Simulation summary

With HSE06 on r2SCAN geometries, we obtain for an O atom (bonded to 1 In and 2 Ga; 3.66 Å from the defect) at an O vacancy (charge 0; the missing O was bonded to 2 In and 1 Zn; nearest metals In at 1.6 Å, In at 1.9 Å, Zn at 3.4 Å, Zn at 3.4 Å and Zn at 3.5 Å) in low-density a-InGaZnO<sub>4</sub> (ρ = 5.53 g/cm³) (remark: such values missed their lab check; a learned potential made the glass) a C_Q(¹⁷O) of 5.87 MHz.

Calculations on an O atom (bonded to 4 In; 2.50 Å from the defect) at an O vacancy (charge +2; the missing O was bonded to 4 In; nearest metals In at 2.1 Å, In at 2.3 Å, In at 2.7 Å, In at 2.9 Å and In at 3.2 Å) in amorphous indium gallium zinc oxide with an atomic ratio of In:Ga:Zn = 10:1:1 with r2SCAN (remark: such values missed their lab check; a learned potential made the glass) yield a C_Q(¹⁷O) of -1.50 MHz and a quadrupole asymmetry parameter η of 0.68.

With r2SCAN, we obtain for an O atom (bonded to 3 In and 1 Zn; 3.99 Å from the defect) at an O vacancy (charge +2; the missing O was bonded to 2 In, 1 Ga and 1 Zn; nearest metals In at 2.1 Å, In at 2.3 Å, Ga at 2.4 Å, Zn at 2.9 Å and Ga at 3.3 Å) in amorphous indium gallium zinc oxide with an atomic ratio of In:Ga:Zn = 3:1:2 (remark: such values missed their lab check; a learned potential made the glass; includes a lasting rearrangement of the glass; the sign means little, as η is near 1) a C_Q(¹⁷O) of -2.20 MHz and a quadrupole asymmetry parameter η of 0.98.

Calculations on an O atom (bonded to 2 In, 1 Ga and 1 Zn; 3.09 Å from the defect) at an O vacancy (charge 0; the missing O was bonded to 1 In and 2 Ga; nearest metals Ga at 1.5 Å, In at 1.7 Å, Ga at 2.9 Å, In at 3.0 Å and Zn at 3.2 Å) in amorphous indium gallium zinc oxide with an atomic ratio of In:Ga:Zn = 4:2:3 with HSE06 on r2SCAN geometries (remark: such values missed their lab check; a learned potential made the glass; the sign means little, as η is near 1) yield a C_Q(¹⁷O) of 3.18 MHz.

With HSE06 on r2SCAN geometries, we obtain for an O atom (bonded to 1 Ga and 3 Zn; 2.93 Å from the defect) at interstitial H (charge -1; as H on metal; nearest metals Zn at 1.7 Å, Zn at 1.9 Å, Zn at 2.3 Å, Zn at 2.8 Å and Zn at 3.0 Å) in a-GaZnO (Ga:Zn = 1:1) (remark: such values missed their lab check; a learned potential made the glass; usually not the lowest form at this charge; includes a lasting rearrangement of the glass) a C_Q(¹⁷O) of 2.38 MHz.

With HSE06 on r2SCAN geometries, we obtain for an O atom (bonded to 4 Zn; 2.89 Å from the defect) at interstitial H (charge -1; as a hydroxyl; nearest metals Zn at 2.3 Å, Zn at 2.5 Å, Zn at 2.6 Å, In at 2.7 Å and Zn at 3.0 Å) in amorphous In-Zn oxide (In:Zn = 1:3) (remark: such values missed their lab check; a learned potential made the glass; it may ionize in a larger cell; metals trap two of the electrons, and in HSE06 such forms are almost never as stable as charge +1) a C_Q(¹⁷O) of 2.63 MHz.

With HSE06 on r2SCAN geometries, we obtain for an O atom (bonded to 3 Ga; 3.01 Å from the defect) at interstitial H (charge -1; as a hydroxyl; nearest metals Ga at 2.0 Å, Ga at 2.5 Å, Ga at 2.5 Å, Ga at 3.1 Å and Ga at 3.7 Å) in a-Ga<sub>2</sub>O<sub>3</sub> (remark: such values missed their lab check; a learned potential made the glass; metals trap two of the electrons, and in HSE06 such forms are almost never as stable as charge +1; the sign means little, as η is near 1) a C_Q(¹⁷O) of 5.09 MHz.

With LAK on r2SCAN geometries, we obtain for an O atom (bonded to 1 Ga and 2 Zn; 2.85 Å from the defect) at an O vacancy holding one H (charge +1; as H on metal; the missing O was bonded to 3 Ga; nearest metals Ga at 1.8 Å, Ga at 2.0 Å, Ga at 2.0 Å, Zn at 3.2 Å and Ga at 3.4 Å) in a-GaZnO (Ga:Zn = 5:1) (remark: such values missed their lab check; a learned potential made the glass; includes a lasting rearrangement of the glass) a C_Q(¹⁷O) of 4.94 MHz.

With LAK on r2SCAN geometries, we obtain for an O atom (bonded to 2 Ga and 1 Zn; to 1 In, 2 Ga and 1 Zn without the defect; 3.05 Å from the defect) at interstitial H (charge -1; as a hydroxyl; nearest metals Ga at 2.6 Å, In at 2.7 Å, In at 2.8 Å, In at 2.9 Å and Zn at 2.9 Å) in amorphous indium gallium zinc oxide with an atomic ratio of In:Ga:Zn = 1:4:1 (remark: such values missed their lab check; a learned potential made the glass; metals trap two of the electrons, and in HSE06 such forms are almost never as stable as charge +1; includes a lasting rearrangement of the glass) a C_Q(¹⁷O) of 3.95 MHz.

Calculations on an O atom (bonded to 2 In and 1 Ga; 3.68 Å from the defect) at an O vacancy holding two H (charge 0; as two H on metals; the missing O was bonded to 2 In and 1 Ga; nearest metals Ga at 1.9 Å, In at 2.1 Å, In at 2.2 Å, Ga at 3.6 Å and In at 3.7 Å) in a-InGaO (In:Ga = 1:1) with HSE06 on r2SCAN geometries (remark: such values missed their lab check; a learned potential made the glass) yield a C_Q(¹⁷O) of 6.73 MHz.

Calculations on an O atom (bonded to 3 In and 1 Zn; 3.00 Å from the defect) at an O vacancy holding two H (charge 0; as two H on metals; the missing O was bonded to 3 In and 1 Zn; nearest metals Zn at 1.9 Å, In at 2.1 Å, In at 2.2 Å, In at 2.7 Å and Zn at 3.2 Å) in a-InZnO (In:Zn = 1:1) with r2SCAN (remark: such values missed their lab check; a learned potential made the glass) yield a C_Q(¹⁷O) of -2.78 MHz and a quadrupole asymmetry parameter η of 0.51.

With r2SCAN, we obtain for an O atom (bonded to 3 Ga; 3.36 Å from the defect) at interstitial H (charge +1; as a hydroxyl; nearest metals Ga at 2.4 Å, Ga at 2.6 Å, In at 2.7 Å, Ga at 2.9 Å and Ga at 3.6 Å) in a-InGaO (In:Ga = 1:5) (remark: such values missed their lab check; a learned potential made the glass) a C_Q(¹⁷O) of 4.80 MHz and a quadrupole asymmetry parameter η of 0.77.

With r2SCAN, we obtain for an O atom (bonded to 1 In, 1 Ga and 1 Zn at 1.89 to 2.03 Å) in amorphous indium gallium zinc oxide with an atomic ratio of In:Ga:Zn = 1:1:2 (defect-free, quenched sample 4) (remark: such values missed their lab check; a learned potential made the glass) a C_Q(¹⁷O) of 4.23 MHz and a quadrupole asymmetry parameter η of 0.37.

Calculations on an O atom (bonded to 2 Ga and 1 Zn; 3.31 Å from the defect) at an O vacancy (charge 0; the missing O was bonded to 2 In and 1 Ga; nearest metals In at 1.6 Å, Ga at 1.9 Å, In at 2.0 Å, Ga at 3.2 Å and Ga at 3.2 Å) in amorphous indium gallium zinc oxide with an atomic ratio of In:Ga:Zn = 1:3:2 with r2SCAN (remark: such values missed their lab check; a learned potential made the glass) yield a C_Q(¹⁷O) of -4.24 MHz and a quadrupole asymmetry parameter η of 0.49.

With r2SCAN, we obtain for an O atom (bonded to 3 In and 1 Zn; 2.80 Å from the defect) at an O vacancy holding one H (charge +1; as H on metal; the missing O was bonded to 4 In; nearest metals In at 1.9 Å, In at 2.2 Å, In at 2.5 Å, Zn at 2.9 Å and In at 2.9 Å) in a-InZnO (In:Zn = 1:2) (remark: such values missed their lab check; a learned potential made the glass) a C_Q(¹⁷O) of -3.49 MHz and a quadrupole asymmetry parameter η of 0.32.

With LAK on r2SCAN geometries, we obtain for an O atom (bonded to 4 In at 2.12 to 2.40 Å) in amorphous In-Ga oxide (In:Ga = 3:1) (defect-free, quenched sample 4) (remark: such values missed their lab check; a learned potential made the glass) a C_Q(¹⁷O) of -2.70 MHz.